According to LAK on r2SCAN geometries, an O atom (bonded to 1 In and 2 Ga; 3.04 Å from the defect) at interstitial H (charge -1; as H on metal; nearest metals Ga at 1.6 Å, Ga at 2.1 Å, In at 2.9 Å, Ga at 3.0 Å and Ga at 3.0 Å) in amorphous indium gallium oxide with an atomic In:Ga ratio of 1:5 (remark: such values missed their lab check; a learned potential made the glass; usually not the lowest form at this charge) has a ¹⁷O QCC (C_Q) of 5.65 MHz. At the PBEsol on r2SCAN geometries level, an Mo atom dissolved interstitially in amorphous Hf2Si2O5N2 (defect charge +2, ensemble average over cells) (remark: not checked against measurements; a learned potential made the glass) shows an Em for migration 10 Å away from the lowest-energy site of 3.36 eV. According to TASK on r2SCAN geometries, Ge-doped cubic BN (F-43m) with 3.12% of the N sites substituted (2.7×10²¹ cm⁻³) (ordered neutral dopants, r2SCAN lattice parameters of the pristine host, site symmetry 3m, spin-orbit coupling neglected) (remark: not checked against measurements; another form is close in energy, and other methods may prefer it; one dopant per cell can't show mixed charge states) has a number of mobile carriers per dopant in the bands of the host of 0.00. According to r2SCAN meta-GGA, an O vacancy with added NH near the interface of amorphous SiO2 on amorphous InGaZnO4 (model 2) (2.3 Å into the amorphous InGaZnO4 from interface 1) (remark: one site in one model; shallow levels aren't counted; the passivant doesn't stay bonded at the defect; the defect moves or rebonds away from this site; includes a wider rearrangement of the stack; a more oxidized form may be more stable) has a preferred charge state for a Fermi level at the valence band top of amorphous InGaZnO4 of 6 e. According to LAK on r2SCAN geometries, a Ga atom (bonded to 4 O; 3.02 Å from the defect) at an O vacancy (charge +2; the missing O was bonded to 1 In and 2 Ga; nearest metals Ga at 2.1 Å, In at 2.3 Å, Ga at 2.4 Å, Ga at 3.0 Å and In at 3.5 Å) in amorphous indium gallium oxide with an atomic In:Ga ratio of 1:1 (remark: such values missed their lab check; a learned potential made the glass) has a gallium-71 quadrupolar coupling C_Q of 9.9 MHz. According to r2SCAN+rVV10, a shorted capacitor of polar (Pca21) Hf0.5Zr0.5O2 (001) between RuAl(110) electrodes (8 cation planes thick, ordered alloy, CsCl-type RuAl strained to fit the film, abrupt single-domain model, polarization counted from cubic fluorite, with 1/2 O removed and 1/2 F added for each outermost cation at its top interface, polarized toward the top interface, planes counted from the interface that the polarization points away from) (remark: not checked against measurements) has a PDOS of cation plane 1 at the Fermi level of 0.065 per eV per cation, a PDOS of cation plane 2 at the Fermi level of 0.0031 per eV per cation, a PDOS of cation plane 3 at the Fermi level of 0.00024 per eV per cation, a PDOS of cation plane 4 at the Fermi level of 1.7e-05 per eV per cation, a PDOS of cation plane 5 at the Fermi level of 3.4e-05 per eV per cation and a PDOS of cation plane 6 at the Fermi level of 0.00042 per eV per cation. At the ωB97X-D3(BJ) level, the gas-phase ligand exchange Sb(N(CH3)2)3 + AlCl3 → Sb(N(CH3)2)2Cl + Al(N(CH3)2)Cl2 shows a length of the newly formed Sb–Cl bond in the first product of 2.39 Å, a MBO(Sb–Cl) for the new bond in the first product of 0.91, a Hirshfeld partial charge on the Sb atom of the first product of 0.47 e, a new Al–N bond length in the second product of 1.75 Å, a Mayer bond order of the new Al-N bond in the second product of 1.25 and a q_Hirshfeld(Al) in product 2 of 0.55 e. At the HISS level, a Si dangling bond (backed by three O) with added OH near the interface of SiO2 on Si0.5Ge0.5(001) strained to Si (at a depth of 3.2 Å in amorphous SiO2 from interface 2) (remark: one site in one model; the site was built around H, so may be tight; a lower structure may be missing; not checked against measurements) shows an EB vs. free OH radical, positive if bound, constant charge 0 of 5.99 eV, a binding energy (positive if bound) relative to a free OH radical, Fermi level at the VBM of Si0.5Ge0.5 of 5.99 eV, an energy to remove the bound OH as a free radical, with EF at mid-gap of Si0.5Ge0.5 of 5.99 eV and an energy released on binding a free OH radical, EF at the CBM of Si0.5Ge0.5 of 5.99 eV. At the optB88-vdW//rev-vdW-DF2 level, hydrogen loss from adsorbed H2O (H2O* → OH* + H*) on the Ir(111) slab carrying 1.9 preadsorbed C5H4Me groups per nm² (A = 1.61 nm²) (remark: not checked against measurements) shows a ΔE of reaction with adsorbates at infinite separation of 0.11 eV. At the r2SCAN meta-GGA level, an O atom (bonded to 1 In and 2 Zn; 3.70 Å from the defect) at an O vacancy (charge +2; the missing O was bonded to 1 In and 3 Zn; nearest metals Zn at 1.9 Å, Zn at 2.1 Å, In at 2.5 Å, Zn at 2.6 Å and Zn at 3.1 Å) in amorphous multicomponent oxide with In, Ga and Zn cations in a mole ratio of 2:1:3 (remark: such values missed their lab check; a learned potential made the glass) shows a ¹⁷O QCC (C_Q) of -3.16 MHz and a quadrupole asymmetry parameter η of 0.51. According to rev-vdW-DF2, substitutional Ni at the Ti site 5.1 Å below the Si/Ti-terminated TiSi(210) surface (a > c > b) (remark: this method missed its lab check on pure metals) has an energy of substituting an atom from ferromagnetic solid nickel for titanium, with the removed atom going to solid titanium of 2.15 eV. At the r2SCAN meta-GGA level, a Zn atom (bonded to 4 O; 3.86 Å from the defect) at interstitial H (charge -1; as a hydroxyl; nearest metals Zn at 2.2 Å, Zn at 2.3 Å, Zn at 2.4 Å, Zn at 2.5 Å and Zn at 2.8 Å) in amorphous Ga-Zn oxide (Ga:Zn = 1:1) (remark: not checked against measurements; a learned potential made the glass; metals trap two of the electrons; includes a lasting rearrangement of the glass; without the cell's charged background, about 0.2 eV higher per unit of positive charge; with the core hole its sign may differ) shows a Zn 1s binding energy shift in the initial-state approximation, relative to the Zn mean in the pristine film of 0.07 eV and a Zn 1s BE shift (initial state only, same atom, defective minus pristine) of -0.04 eV. At the r2SCAN meta-GGA level, an O atom (bonded to 2 Ga and 1 Zn; 2.89 Å from the defect) at an O vacancy holding one H (charge +1; as H on metal; the missing O was bonded to 3 Ga; nearest metals Ga at 1.8 Å, Ga at 1.9 Å, Ga at 2.9 Å, Ga at 3.5 Å and Zn at 3.5 Å) in amorphous gallium zinc oxide with an atomic Ga:Zn ratio of 2:1 (remark: not checked against measurements; a learned potential made the glass; without the cell's charged background, about 0.2 eV higher per unit of positive charge; with the core hole its sign may differ) shows an O 1s binding energy shift in the initial-state approximation, relative to the O mean in the pristine film of -0.13 eV and an O 1s BE shift (initial state only, same atom, defective minus pristine) of 0.09 eV. According to PBEsol on rescaled r2SCAN geometries, an unsupported 3.08-nm-thick nanosheet with (100) faces, made of TaN (tantalum nitride) (No. 225) (14 atomic layers thick, [001] transport direction, T = 300 K) (remark: not checked against measurements; partly reconstructed from the ideal cut) has a G_ball/W of 51.8 G₀/nm, a ballistic Landauer conductance per cross-sectional area G/A of 1.31 ×10¹⁵ S/m², an area-normalized ballistic conductance relative to bulk of 0.874 and a bulk-normalized conductivity (CRTA, same τ as bulk) of 0.761. At the r2SCAN meta-GGA level, bismuth incorporated on the silicon sublattice in sinoite (Si2N2O) (spin magnetic moments of 0 and 1 μB in charge states -1 and -2, respectively) (remark: it has rearranged away from the named sites; one charge is never the lowest (negative U); such energies were too low in their lab check) shows a vertical absorption energy for exciting an electron from the defect at charge -2 to the conduction band of 1.54 eV and an Eem for hole capture at q = -2 (vertical, if radiative) of 4.09 eV. According to r2SCAN meta-GGA, a phosphorus monovacancy next to the hydrogen interstitial in zinc-blende GaP (charge -1, Cs symmetry, local vibrational mode: the highest of 3, mainly a stretch of Ga-H) has a fractional contribution of the defect's hydrogen atom to the kinetic energy of the mode of 0.98 and a vibration angle of the defect's H atom from a ⟨111⟩ direction of 7 °. At the rev-vdW-DF2 level, Ni(CO)4 adsorbed on I-precovered (5.2 nm⁻²) Si-terminated NiSi2(111) (A = 1.15 nm²) shows a Bader charge on the adsorbate (net) of -0.05 e, an adsorption-induced work function change of 0.06 eV and a highest harmonic vibrational frequency of the adsorbate of 2097 cm⁻¹. According to r2SCAN+rVV10, orthorhombic antipolar Hf0.5Zr0.5O2 (space group No. 61, Pbca) containing yttrium on 6.25% and tantalum on 6.25% of its cation sites (lattice-matched to the polar phase's (001) plane under 0% biaxial strain, own minimum-energy orientation, cation disorder from a single Hf14Zr14Y2Ta2O64 SQS) has a volume per cation of 33.35 Å³ and a σin-plane, mean (+ tensile, − compressive) of -0.5 GPa. At the r2SCAN+rVV10 level, the reaction Ga(C2H5)* + F* + C2H6(g) → Ga(C2H5)2* + HF(g) at the added Ga atom (originally bonded to 6 F) on GaF3(01-12) with one added GaF3 unit (2.01 nm² cell) (remark: not checked against measurements) shows a reaction energy of the ligand's uptake of 1.38 eV. At the RPBE level, C diffusion along the coincidence interface of Ir(111) with TiN(001) (domain-matched at 16:11 surface unit cells, 4.3° twist, TiN carrying strains of 3.6% and 0.3%) (remark: the same calculation in r2SCAN missed its lab check; an idealized interface) shows an Em of interstitial C along [-101] of 2.07 eV and an Em of interstitial C along [1-21] of 2.07 eV. At the PBE0-D4//rev-vdW-DF2 level, solid Fe(C5H7O3)3 (C5H7O3 has SMILES COC(=O)C=C(C)[O-]) (molecular solid in P-1, primitive cell of 2 formula units, assumed to pack like the corresponding aluminum compound) (remark: the same calculation in rev-vdW-DF2 missed its lab check on differences between like compounds; melting and decomposition are ignored; this method overstates metal-organics' vapor pressures, on average over tenfold) shows a log10(p_vap/Pa) at 25 °C of -2.7, a log10(p_vap/Pa) at 100 °C of 1.8, a log10(p_vap/Pa) at 150 °C of 3.8, a log10(p_vap/Pa) at 200 °C of 5.4 and a sublimation temperature at 1 Torr vapor pressure of 381 K. According to collision-limit rate theory on r2SCAN-D4//ωB97X-D3(BJ), the vapor-phase ligand metathesis of TiH3Cl with BH3 giving TiH4 and BH2Cl (remark: not checked against measurements; no saddle was found, and the real rate may be far lower; the pair may be trapped as a complex) has an upper bound on log10 k_HPL at 100 °C (k in cm³/molecule/s) of -26.4, an upper bound on log10 k_HPL at 200 °C (k in cm³/molecule/s) of -22.7, an upper bound on log10 k_HPL at 300 °C (k in cm³/molecule/s) of -20.4 and an upper bound on log10 k_HPL at 400 °C (k in cm³/molecule/s) of -18.7. According to transition-state theory on ωB97M-V//r2SCAN+rVV10, the reaction C3H8(g) → CH(CH3)2* + H* (dissociative adsorption; CH(CH3)2 goes to the Ga atom and H to the N atom) at two top atoms that face each other across a trough (bare Ga and bare N) on clean GaN(10-10) surface (surface supercell of 1.32 nm²) (remark: r2SCAN+rVV10 missed its lab check on barriers) has a log10 of the rate in s⁻¹ per unoccupied site for gas-phase reactant at 1 Torr crossing the barrier at 700 °C of -0.5, a log10 of the rate in s⁻¹ per unoccupied site for gas-phase reactant at 1 Torr crossing the barrier at 900 °C of 0.0, a log10 of the rate in s⁻¹ per unoccupied site for gas-phase reactant at 1 Torr crossing the barrier at 1100 °C of 0.3, a log10(k/s⁻¹) from the adsorbed state at 700 °C of 7.7, a log10(k/s⁻¹) from the adsorbed state at 900 °C of 8.4 and a log10(k/s⁻¹) from the adsorbed state at 1100 °C of 9.0. At the r2SCAN meta-GGA level, iron incorporated on the aluminum sublattice in 2H-AlN (spin magnetic moments of 5 and 4 μB in charge states 0 and -1, respectively) (remark: such energies were too low in their lab check) shows a vertical emission energy for radiative electron capture at charge state 0 of 1.19 eV, a vertical absorption energy for exciting an electron from the defect at charge -1 to the conduction band of 2.44 eV, an Eem for hole capture at q = -1 (vertical, if radiative) of 2.46 eV and a vertical optical transition energy for hole ionization at q = 0 of 3.71 eV.